| Crystal | System | Functional | Remark | Quadrupole coupling C_Q of ⁷¹Ga [MHz] |
|---|---|---|---|---|
| InGaZnO₄ (amorphous) | Ga atom (bonded to 4 O; 2.33 Å from the defect) at interstitial H (charge -1; as a hydroxyl; nearest metals Ga at 2.3 Å, In at 2.4 Å, Ga at 2.4 Å, Ga at 2.6 Å and In at 3.0 Å) | HSE06 on r2SCAN geometries | such values missed their lab check; a learned potential made the glass; metals trap two of the electrons, and in HSE06 such forms are almost never as stable as charge +1; includes a lasting rearrangement of the glass; the sign means little, as η is near 1 | 26.7 |